First-principles data

Within RPBE, H solute atom at the [001] symmetric tilt Σ5 (210) grain boundary in face-centred cubic Cu (solute concentration at the boundary of 1 atom/0.86 nm²) (remark: the same calculation in r2SCAN missed its lab check) is found to have a solute binding energy at the most stable site relative to an interstitial site in bulk Cu, negative if bound of -0.21 eV.